Calculated properties

## Ca-Mg-Lu compound CaMg6Lu (P-6m2)
HISS results
near-Fermi-level density of states (DOS, window half-width ≈ 0.2 eV): 0.597 states/eV per atom

## TiFeSi2 (Fm-3m), on the lattice of MnFeSi2
DFT (LDA) results
remark: doubtful: the run may have ended in a false, metastable or unconverged electronic or spin state
near-Fermi-level density of states (DOS, window half-width ≈ 0.2 eV): 1.845 states/eV per atom
average electron speed at the Fermi level: 1.959 10⁵ m/s
largest single-site spin moment (m_max): 0.000 Bohr magnetons

## ordered InP0.375Sb0.625 (Cm), Cm site ordering, fraction of unlike pairs = 54%
PET-OMat-S (machine-learned potential) results
enthalpy of formation: -0.13 eV per atom

## Mn2Ge (manganese germanide) (P6_3/mmc), uniaxial strain ∥ [0001]: -2%
PBEsol+DMFT results
largest paramagnetic-state d-shell local moment at long times: 2.561 Bohr magnetons
maximum instantaneous local moment of a d shell: 2.966 Bohr magnetons

## Ba3ZnP2O (P4/mmm), at 4.5 gigapascals
LDA (VWN) results
remark: doubtful: the gap is so narrow that the bands may be crossed or inverted
calculated band gap: 0.14 eV

## RhRu5 (Cmmm)
PET-OMat-S (machine-learned potential) results
enthalpy of formation: 0.09 eV per atom

## AlWTiHf2N5 (Imm2), uniaxial strain ∥ [010]: +1%
DFT (r2SCAN) results
maximum first-shell Hf–neighbour separation r_max: 2.301 Å
average Poisson strain: -0.202 %

## Ag3Mn3VSe8 (silver manganese vanadium selenide) (R-3m)
DFT-PBEsol results
C13: 56.89 GPa
C33: 89.47 GPa
C44: 15.12 GPa
largest single-site spin moment (m_max): 3.641 Bohr magnetons
Poisson's ratio (Hill): 0.372
longitudinal wave velocity of the polycrystalline aggregate: 3.748 km/s

## Cs3Au2I (C2/m), C2/m order
DFT-PBEsol results
ΔE vs. Immm order: -1.681 meV atom⁻¹

## Na-Ag-Pd-Al compound Na2AgPd3Al4 (P-4m2)
PET-OMAD-S (machine-learned potential) results
remark: doubtful: it relaxed to a cell whose proportions differ from the given one's by over 8%
C44: 24.36 GPa
Poisson's ratio (Hill): 0.397
longitudinal wave velocity of the polycrystalline aggregate: 4.187 km/s
isotropic aggregate VS: 1.733 km/s
Debye temperature from elastic constants: 221.2 K

## Ca4AgGeN2 (Amm2)
MACE-MPA-0 (machine-learned potential) results
G_Hill: 30.60 GPa
Hill Young's modulus EH: 76.77 GPa
Poisson's ratio (Hill): 0.254
longitudinal wave velocity of the polycrystalline aggregate: 4.964 km/s
isotropic aggregate VS: 2.849 km/s
Debye temperature from elastic constants: 345.4 K

## Hf-Fe-Al compound HfFe4Al (F-43m), noncoplanar tetrahedral spin state
DFT-PBEsol results
remark: doubtful
near-Fermi-level density of states (DOS, window half-width ≈ 0.2 eV): 1.272 states/eV per atom

## ZrCo7 (Fm-3m)
DFT (r2SCAN) results
enthalpy of formation: 0.03 eV per atom

## RbCsSc2S4 (rubidium cesium scandium sulfide) (P-6m2)
PET-MAD-S 1.6+D3(BJ) (machine-learned potential) results
remark: without LO-TO splitting
maximum zone-center phonon frequency (no LO-TO splitting): 372 1/cm

## VPt2Se6 (vanadium platinum selenide) (P-3m1)
TM results
remark: doubtful: it includes the strain energy of another functional's geometry
enthalpy of formation: -0.46 eV per atom

## Al2B6N5P3 (P3m1)
DFT-PBEsol results
remark: doubtful: the gap is so narrow that the bands may be crossed or inverted
calculated band gap: 0.03 eV